Computed values

| crystal | space group | case | functional | result | measured |
|---|---|---|---|---|---|
| fluorite titanium(IV) oxide | Fm-3m, #225 | - | revPBE | directionally averaged hole effective mass (harmonic mean) 0.587 mₑ | TiO2 (anatase, I41/amd): hole mass = 0.8 m_e |
| orthorhombic MgSiN2 | Pna21 | -1% biaxial strain in the (100) plane | PBEsol | directionally averaged hole effective mass (harmonic mean) 1.394 mₑ; strain energy 2.419 meV per atom; half-trace of the in-plane stress tensor (compression negative) -3.529 GPa | - |